When HgGa4As4Se (R3m) is calculated with HSE06, the formation energy from the elements is -0.4 eV atom⁻¹.
When monoclinic ordered In₁.₇₅Ga₀.₂₅AsBi (Pm) is calculated with PET-OMAD-S (machine-learned potential), the volume is 32 Å3/atom.
When tetragonal Li₂CP₂ (I4/mmm) is calculated with TPSS, the harmonic mean of the directional hole effective masses is 0.311 m₀.
When cubic BiY₂Se (Fd3̄m) is calculated with PET-OMat-S (machine-learned potential), the lowest zone-center optical phonon frequency (negative if imaginary) is 31.60 cm⁻¹.